First-principles data

Ag₂Hg₇P₈I₆ (C2/m, #12) was studied in r2SCAN + spin-orbit coupling, where its valence spin splitting equals 0.00 meV, its valence spin splitting coefficient α equals 0.00 eV Å, its conduction spin splitting equals 0.00 meV and its conduction spin splitting coefficient α equals 0.00 eV Å.

K₂SrMgBr₆ (P2₁/c, #14) was studied in r2SCAN + spin-orbit coupling, where its valence spin splitting equals 0.00 meV, its valence spin splitting coefficient α equals 0.00 eV Å, its conduction spin splitting equals 0.00 meV and its conduction spin splitting coefficient α equals 0.00 eV Å.

potassium fluoroselenite (P2₁/m, #11) was studied in r2SCAN + spin-orbit coupling, where its valence spin splitting equals 0.00 meV, its valence spin splitting coefficient α equals 0.00 eV Å, its conduction spin splitting equals 0.00 meV and its conduction spin splitting coefficient α equals 0.00 eV Å.

Within r2SCAN + spin-orbit coupling, RbAuP (Cmce) is found to have a valence spin splitting of 0.00 meV, a valence spin splitting coefficient α of 0.00 eV Å, a conduction spin splitting of 0.00 meV and a conduction spin splitting coefficient α of 0.00 eV Å.

Within r2SCAN + spin-orbit coupling, C₅H₄O₃N₂ (Cmc2₁, #36) is found to have a valence spin splitting of 0.00 meV and a conduction spin splitting of 0.00 meV.

Within r2SCAN + spin-orbit coupling, C₇H₅BrO₂ (P2₁/c, #14) is found to have a valence spin splitting of 0.00 meV, a valence spin splitting coefficient α of 0.00 eV Å, a conduction spin splitting of 0.00 meV and a conduction spin splitting coefficient α of 0.00 eV Å.

Within r2SCAN + spin-orbit coupling, Ba₆Bi₃P (P2₁/c, #14) is found to have a valence spin splitting of 0.00 meV, a valence spin splitting coefficient α of 0.00 eV Å, a conduction spin splitting of 0.00 meV and a conduction spin splitting coefficient α of 0.00 eV Å.

C₆H₇Br₂NO (P2₁/c, #14) was studied in r2SCAN + spin-orbit coupling, where its valence spin splitting equals 0.00 meV, its valence spin splitting coefficient α equals 0.00 eV Å, its conduction spin splitting equals 0.00 meV and its conduction spin splitting coefficient α equals 0.00 eV Å.

K₂LiPSe₄ (Fddd, #70) was studied in r2SCAN + spin-orbit coupling, where its valence spin splitting equals 0.00 meV, its valence spin splitting coefficient α equals 0.00 eV Å, its conduction spin splitting equals 0.00 meV and its conduction spin splitting coefficient α equals 0.00 eV Å.

Within r2SCAN + spin-orbit coupling, Ca₂GeI₆ (P3̄1m, #162) is found to have a valence spin splitting of 0.00 meV, a valence spin splitting coefficient α of 0.00 eV Å, a conduction spin splitting of 0.00 meV and a conduction spin splitting coefficient α of 0.00 eV Å.

AsPSe₄ (C2/c, #15) was studied in r2SCAN + spin-orbit coupling, where its valence spin splitting equals 0.00 meV, its valence spin splitting coefficient α equals 0.00 eV Å, its conduction spin splitting equals 0.00 meV and its conduction spin splitting coefficient α equals 0.00 eV Å.

Within r2SCAN + spin-orbit coupling, C₂₅H₃₂F₆NO₂PRu (P1, #1) is found to have a valence spin splitting of 14 meV, a valence spin splitting coefficient α of 0.11 eV Å, a conduction spin splitting of 0.00 meV and a conduction spin splitting coefficient α of 0.05 eV Å.